FeMnTa4V2 [P4/mmm, tetragonal] | r²SCAN | magnetic moment 0.03 μB per atom
NbPV2 [Cmcm, orthorhombic], -1% biaxial strain in the (001) plane | r²SCAN | density of states within about 0.2 eV of the Fermi level 0.531 states/eV per atom | energy relative to the unstrained cell 3.443 meV/atom | mean in-plane stress, positive in tension -3.979 GPa